1. CH4(ads) → CH3(ads) + H(ads) on Ti5Si3(0001) with mixed Si/Ti termination: rev-vdW-DF2 (remark: this method missed its lab check; the program warned about an electronic state) E_TS − E_IS, with the adsorbed reactant as initial state 0.42 eV, transition-state energy relative to the gas-phase reactant 0.19 eV
2. V_O near the SiO2/Si0.5Ge0.5(001) interface, Si0.5Ge0.5 strained to Si, 0.1 Å into the amorphous SiO2 from interface 1, total charge +1, reaction: among the atoms of Si-H-Si, a step that breaks Si-H and forms Si-Si and O-H: HISS + transition-state theory with a kT/h prefactor (remark: one path at one site in one model; a more direct path may be much lower; more than one step, with one saddle converged; not checked against measurements) log₁₀ of the forward reaction rate (s⁻¹) including zero-point energy at 125 °C -12.2, log₁₀ of the forward reaction rate (s⁻¹) including zero-point energy at 400 °C -1.7, log10 k_−1 (k_−1 in s⁻¹, reverse step, ZPE-corrected) at 125 °C -0.5, log10 k_−1 (k_−1 in s⁻¹, reverse step, ZPE-corrected) at 400 °C 5.2
3. monoclinic ZrO2(-111) hydroxylated to 4.5 bridged OH groups/nm², C atom (bonded to H and 2 C; one of 3 alike) of intact adsorbed HfCp(NMe2)3, 0.75 nm⁻² coverage: PBEsol ΔSCF on r2SCAN+rVV10 geometries (remark: its lab check passed, but had no case like this; partly dissociated, with a bond stretched by over 18%; at best metastable, as a reacted form is lower; a bond of the surface opens) C 1s binding energy (referenced to the vacuum level of the adsorbate-free surface, calibrated to one measured line) 288.35 eV
4. gas-phase ligand exchange via proton transfer SnCl4 + (CH3)3CNH2 → Sn((CH3)3CNH)Cl3 + HCl: transition-state theory with Eckart tunneling on r2SCAN-D4//ωB97X-D3(BJ) (remark: the same calculation in ωB97M-V missed its lab check on rates) base-10 logarithm of the limiting high-pressure rate constant k_∞ in cm³ molecule⁻¹ s⁻¹ at 100 °C -18.8, base-10 logarithm of the limiting high-pressure rate constant k_∞ in cm³ molecule⁻¹ s⁻¹ at 200 °C -17.9, base-10 logarithm of the limiting high-pressure rate constant k_∞ in cm³ molecule⁻¹ s⁻¹ at 300 °C -17.4, base-10 logarithm of the limiting high-pressure rate constant k_∞ in cm³ molecule⁻¹ s⁻¹ at 400 °C -17.0
5. elemental silicon, complex of Se at a substitutional site and As at a substitutional site, lowest-energy configuration for each charge state: DFT-r2SCAN P_min (q = 0), lowest principal value of the elastic dipole tensor P_ij (P > 0 for expansion) 1.5 eV, intermediate eigenvalue of the elastic dipole tensor in charge state 0 (positive for lattice expansion) 1.5 eV, largest principal value of the elastic dipole tensor in charge state 0 (positive for lattice expansion) 11.1 eV
6. 2H-molybdenum(IV) selenide, substitutional Sc on the Mo site: DD-RSH-CAM (remark: a charge may not be stable; this method missed its lab check) lowest stable defect charge state -3 e
7. α-cristobalite SiO2(101) with 4.9 NH2 per nm², band of the N-H stretch of weakly hydrogen-bonded NH2 bonded to Hf and Si (one mode per cell) at the reacting site after the step N-H* + HfCl4 → N-HfCl3* + HCl, 1.6 nm² cell: r2SCAN+rVV10 (remark: not checked against measurements; one of several forms of this termination; the product may have lower forms) infrared intensity I_⊥ (per cell, field perpendicular to the surface plane) 0.0 km/mol
8. 4-atom aluminum cluster on the bare (110) surface of rutile TiO2, lowest-energy geometry found, no chemical reaction with the support: DFT-PBEsol (remark: the same calculation in r2SCAN+rVV10 missed its lab check; an atom lies within the surface; the lowest form lies wholly beneath the top layer; the intact adatom is only metastable; the program warned about an electronic state; depends on the slab's thickness) island binding energy per atom with respect to well-separated adatoms (> 0 if bound) -0.56 eV, E_detach (one atom to an isolated adatom) -0.93 eV
9. amorphous SiO2 with one OH group to six Si (modelled as Si36O75H6), reaction Si-OH + CH3OH → Si-OCH3 + H2O of one molecule with one Si-OH bond, at one 1.61 Å bond picked as typical, with the attacked Si bonded to 4 O, and the leaving O to 1 H and 1 Si at an angle of 123° to the bond, before the molecule comes: r2SCAN+rVV10 (remark: the glass is a bond-switching model) attacked-Si Bader charge 3.26 e, Bader charge of the leaving oxygen -1.47 e
10. cubic diamond (carbon), Cr at a substitutional site, net charge -1, 1 unpaired e⁻, 1E20 defects/cc, temperature 300 K, relaxation-time approx., free-carrier scattering omitted: r2SCAN + T-matrix and Boltzmann transport (remark: this method missed its lab check on dopants that give free carriers; leaves out scattering by the defect's spin or reorientation; rough, as its electronic state depends on the k-points) frequency up to which the spectral thermal conductivity integrates to 50% of κ_lat 5.4 THz, MFP below which phonons contribute 50% of the lattice thermal conductivity 710 nm
11. post-reactive complex for PtH(CH3)(CO)2 + AlH3 → PtH2(CO)2 + AlH2(CH3) (ligand exchange, gas phase), S = 0: r2SCAN-D4//ωB97X-D3(BJ) (remark: not checked against measurements) relative enthalpy at 298 K (vs. separated reactants) -134.3 kJ mol⁻¹
12. β-gallia, substitutional Ir on the Ga site, charge +1, spin 1/2, on the Ga site with 6 O at a mean 2.00 Å, about Cs symmetry, nucleus: Ir with 6 O at 1.95 to 2.04 Å, part of the defect and with the most spin: DD-PBE0 on HSE06 geometries (remark: transition-metal guests' couplings missed their lab check; the orbital term is left out, and may be large; the isotropic part lacks core polarization) anisotropic ¹⁹³Ir hyperfine constant b (A∥ = a + 2b) -21.8 MHz
13. Ge(110) with a monolayer of H (one on each outermost Ge atom), etch step (*Ge)(*GeH)2GeBr + H2O(g) → (*Ge)(*GeH)GeBr(OH) + *GeH2 (H2O breaking the Ge-Ge chain bond), cell area 1.36 nm²: r2SCAN+rVV10 (remark: this method missed its lab check on barriers) activation energy from the adsorbed state 2.57 eV, transition-state energy relative to the separated reactants 2.34 eV, reverse barrier 1.07 eV
14. hydroxylated m-HfO2(001) (7.6 bridging OH nm⁻²), reaction O-AlMe(OiPr)* + H2O → O-Al(OH)(OiPr)* + CH4 (co-reactant's ligand exchange; following O-H* + AlMe2(OiPr) → O-AlMe(OiPr)* + CH4; the grafted Al is bonded to two O and one OH of the surface), cell area 1.06 nm²: rev-vdW-DF2//r2SCAN+rVV10 (remark: not checked against measurements) adsorption energy E_ads of the reactant (negative = exothermic) -0.98 eV, energy of the separated products relative to the separated reactants -1.51 eV, ΔE_rxn from separated reactants to products still adsorbed on the surface -1.76 eV, gaseous product desorption energy 0.25 eV
15. β-trisilicon tetranitride (P63/m), complex of substitutional Ti on the Si site and substitutional C on the Si site, overall spin moment 0 μB when the defect charge is 0, 1 μB when it is -1, metastable arrangement when it is -1: DFT-r2SCAN configuration coordinate displacement ΔQ for the 0/-1 transition 1.16 amu^½ Å, maximum atomic displacement between charge states 0 and -1 0.12 Å
16. reaction Ir(C2H4)2(acac)* → Ir(CH3C(O)CC(CH3)O)(C2H4)2* + H* on Ir(211) precovered with 1.6 acac per nm², 1.82 nm² cell, acac: acetylacetonate: RPBE//rev-vdW-DF2 (remark: the layer has a lower arrangement that the search missed; the layer rearranges into a higher form than its reference, and a lower one may exist; the search may have missed a lower arrangement of the layer) transition-state energy relative to the gas-phase reactant 1.58 eV, change in transition-state energy from the clean surface, with both energies relative to the gas 1.47 eV
17. reaction cyclo[C(CH3)(SiCl2)CHCHCHCH]* → (MeCp)* + SiCl2* on Sc/Si-terminated ScSi(010) (axes c < a < b): rev-vdW-DF2 (remark: not checked against measurements) reaction energy at infinite separation of the adsorbed species -1.64 eV
18. amorphous In-Ga-O with In:Ga = 2:1, O atom (neighbours Ga at 1.98 Å (which has 5 O), In at 2.11 Å (6 O), In at 2.16 Å (6 O), In at 2.19 Å (6 O)), quenched sample no. 5, free of defects, convolved with a 1 eV broadening function, energies calibrated on the observed peak of ZnO: r2SCAN with half a core hole (remark: not checked against measurements; a learned potential made the glass) σ_peak (O K-edge absorption, 1st of 3 peaks) 1.20 Mb, O K-edge absorption cross section at the 2nd of 3 peaks 0.94 Mb, σ_peak (O K-edge XAS, peak 3 of 3) 0.97 Mb
19. perovskite CaTiO3 with 1 Mg for Ti and 2 Nb for Ti in 8 formula units, lowest arrangement found, stress-free, space group P1, pseudocubic axes a ≤ b ≤ c, single domain at 0 K and fixed strain: DFT (LDA) (remark: the same calculation in r2SCAN+rVV10 missed its lab check; the cell is polar, so this may be a frozen ferroelectric's response; r2SCAN+rVV10 overestimates undoped CaTiO3's permittivity) average total (electronic + ionic) dielectric constant 129, static dielectric constant along a 144, b-axis static dielectric constant 172, static relative permittivity along the c axis 72.1
20. molybdenum (Im-3m), vacancy-mediated Y diffusion, Mo-site substitutional–vacancy pair, vacancy also on the Mo site: PBEsol on r2SCAN geometries (remark: the same calculation in r2SCAN missed its lab check on differences between solutes) Q with thermal equilibrium vacancies 4.01 eV, activation energy for diffusion with a frozen-in vacancy concentration 1.03 eV
21. otherwise clean (110)-oriented InP surface, reaction AsH2* + H* → AsH* + H2(g) (elimination from an adsorbed fragment; the group's H leaves with the other site's H, and its As atom bonds to that site) at two bonded surface atoms (In-AsH2 and P-H), 1.47 nm² supercell: r2SCAN+rVV10 (remark: the surface rearranged as it relaxed) zero-point energy correction to the reaction energy to the separated products -0.13 eV
22. amorphous In-Ga-O with In:Ga = 1:5, Ga atom (bonded to 4 O; 2.90 Å from the defect) at an O vacancy holding two H (charge 0; as two H on metals; the missing O was bonded to 1 In and 2 Ga; nearest metals Ga at 1.6 Å, Ga at 2.1 Å, In at 2.4 Å, Ga at 3.2 Å and Ga at 3.6 Å): LAK on r2SCAN geometries (remark: such values missed their lab check; a learned potential made the glass) ⁷¹Ga quadrupolar coupling constant C_Q 22.9 MHz
23. bixbyite indium sesquioxide, complex of a native O interstitial and H in an interstitial position, spin state with total moment 1 μB for defect charge 0 and 0 μB for defect charge -1: HISS (remark: one charge is never the lowest (negative U); the host also self-traps holes; such barriers missed their lab check, and real ones can be far lower) E_b (Marcus), hole capture, q = -1 0.06 eV
24. rutile germanium oxide, complex of a Ge vacancy defect and substitutional As on the Ge site, charge -2, spin 1/2, about C1 symmetry, nucleus: Ge with 6 O at 1.74 to 1.97 Å, 1.91 Å from the atom with the most spin: DFT-HSE06 (remark: the isotropic part lacks core polarization) ⁷³Ge principal hyperfine coupling constant of smallest magnitude 9.75 MHz, ⁷³Ge principal hyperfine coupling constant of intermediate magnitude 10.1 MHz, germanium-73 hyperfine interaction along the principal axis of strongest coupling 10.9 MHz